Simulation summary

[DFT-PBEsol] WNbO4 in Cmmm, +4.5% biaxial strain in the (001) plane: softest optical mode frequency at q = 0 (negative if unstable) = 154.2 cm^-1
[PET-OMat-S (machine-learned potential)] Nb4TaC2N3 in P-6m2: softest optical mode frequency at q = 0 (negative if unstable) = 83.56 cm^-1
[Stillinger-Weber (force field)] Zn2SeTe in R3m, -3% biaxial strain in the (0001) plane, other dimensions held: softest optical mode frequency at q = 0 (negative if unstable) = 76.32 cm^-1
[Stillinger-Weber (force field)] trigonal Cd4Zn2S3Se3 in P3m1: softest optical mode frequency at q = 0 (negative if unstable) = 38.65 cm^-1